Calculated properties

Ga2BP3 [Imm2], +3% biaxial strain in the (001) plane, other dimensions held by GGA-PBEsol (remark: without LO-TO splitting) => top zone-centre optical mode 650 cm-1
NaCl-type ScSb by PET-OMAD-S (machine-learned potential) => Hill shear modulus 36.36 GPa, Young's modulus E in the Hill approximation 92.57 GPa, elastic constant C11 166.9 GPa, elastic constant C12 18.55 GPa, elastic constant C44 21.57 GPa, ν (Hill average) 0.273
Li4AgBr5 [I4/mmm], under 1 GPa by GGA-PBE => mean atomic volume 21.5 Å³/atom
CrMoO6, two-dimensional crystal, biaxial in-plane strain ε = -1% by r²SCAN (remark: doubtful) => calculated bandgap energy 1.28 eV
AlSc5GaN7 [Cm] by mBJ => directionally averaged hole effective mass (harmonic mean) 0.576 mₑ
Sr2AgAuAs2 [P-6m2] by PET-OMat-S (machine-learned potential) => bulk modulus K 52 GPa
Y3Sc2AlN6 [P3m1], -2.4% uniaxial strain along [11-20] by GGA-PBE => a 3.304 Å, unit cell dimension c 16.10 Å, mass density 5.190 g/cm³, avg. NN distance rNN 2.276 Å, shortest Sc nearest-neighbour distance 2.273 Å, longest center-to-vertex distance in the Sc coordination polyhedron 2.332 Å
TaP [P-6m2], -1.2% (0001) biaxial strain by PET-OMat-S (machine-learned potential) => lowest optical phonon frequency at Γ (imaginary shown as negative) 343.0 cm-1
Cr2Tl [I4/mmm], +3% (001) biaxial strain by PET-MAD-S 1.6 (machine-learned potential) => mean atomic volume 15.5 Å³/atom
In2PN [R3m] by SevenNet-l3i5 (machine-learned potential) (remark: without LO-TO splitting) => top zone-centre optical mode 423 cm-1
AgZn2Sn [F-43m] by GGA-PBEsol => mass density 8.111 g/cm³, avg. NN distance rNN 2.875 Å, a 6.639 Å, Ag-site bond length averaged over the 8 nearest neighbours 2.875 Å
InAlP2 [P-4m2] by MACE-MPA-0+D3(BJ) (machine-learned potential) => mean atomic volume 22.9 Å³/atom
bridgmanite (MgSiO3) by PBE+D3(BJ) (remark: doubtful: it includes the strain energy of another functional's geometry) => total energy with respect to the P21/c structure 134.7 meV per atom
BaPd2P2 [I4/mmm], I4/mmm starting geometry by rev-vdW-DF2 => mean atomic volume 19.3 Å³/atom
GaAlAsSb [P3m1], +1.6% strain applied along the [0001] axis by GGA-PBE => mean atomic volume 27.0 Å³/atom
W, -0.5% (110) biaxial strain by GGA-PBEsol => mass density 19.54 g/cm³, avg. NN distance rNN 2.719 Å, shortest W nearest-neighbour distance 2.719 Å, longest center-to-vertex distance in the W coordination polyhedron 2.736 Å, out-of-plane strain normal to (110) 0.453 % [experiment: unstrained W (cubic, Im-3m): density 19.3 g/cm³]
AgScO2 [I4_1/amd] by GGA-PBEsol => mean atomic volume 12.3 Å³/atom
NbZr3O8 [I4/mmm] by GGA-PBE => lowest optical phonon frequency at Γ (imaginary shown as negative) -201.4 cm-1
Mg2ZnO3 [P-3m1] by SevenNet-0 (machine-learned potential) => lowest optical phonon frequency at Γ (imaginary shown as negative) 133.1 cm-1
In2GaAl2Sb5 [R3m] by PET-MAD-S 1.6 (machine-learned potential) (remark: without LO-TO splitting) => top zone-centre optical mode 317 cm-1
TaWCN [R3m] by GGA-PBEsol => mean atomic volume 10.7 Å³/atom
Ni2HgGe [Fm-3m] by GGA-PBEsol (remark: without LO-TO splitting) => top zone-centre optical mode 176 cm-1
ordered Hf0.5Zr0.5O2 [P-4m2], under 2 GPa by GGA-PBE => volume strain εV -1.161 %
ordered Si0.5Sn0.5 [P-3m1] by PW91 => density of states within about 0.2 eV of the Fermi energy 0.301 states/eV per atom
BaHgPb [C2/m], +4.5% (001) biaxial strain by SevenNet-0 (machine-learned potential) => mean atomic volume 36.6 Å³/atom
Sn5Ge11 [Pmm2], -0.75% biaxial strain in the (010) plane by GGA-PBEsol => longest center-to-vertex distance in the Sn coordination polyhedron 2.656 Å, out-of-plane strain normal to (010) 0.495 %
RbNaH2O2 [Pm], -1% strain applied along the [001] axis by GGA-PBEsol => strain energy 0.254 meV per atom, uniaxial stress (tension positive) -0.303 GPa
Sr2ZrRuO6 [I4/m] by HSE => net magnetization 0.20 μB/atom
CoAg2Al [P3m1], ferromagnetic (10-10) planes stacked antiferromagnetically by GGA-PBEsol (remark: doubtful: it includes the strain energy of another functional's geometry) => energy relative to the ferromagnetically initialized state 54.84 meV per Co atom
WS2, two-dimensional crystal, biaxial in-plane strain ε = +1% by GGA-PBE => ionization energy 5.66 eV
AlInO3 [R3c], +1.6% (0001) biaxial strain by AM05 => directionally averaged hole effective mass (harmonic mean) 1.999 mₑ
BiSb3S6, two-dimensional crystal, εyy = +2%, other strain components zero, y in-plane and ⊥ shortest lattice vector by GGA-PBE => directionally averaged hole effective mass (harmonic mean) 5.115 mₑ, strain energy 0.143 meV per atom, uniaxial membrane stress (negative in compression) 0.102 N/m